{"compound": "Ra2AcBiO6", "space_group": "C2/m", "method": "r²SCAN", "Debye mean of the sound speeds [km/s]": 2.25, "highest sound speed in any direction [km/s]": 4.62, "lowest sound speed in any direction [km/s]": 1.32, "acoustic impedance of a polycrystal [MRayl]": 37.4, "least lattice thermal conductivity at 300 K by Cahill's model [W/(m K)]": 0.62}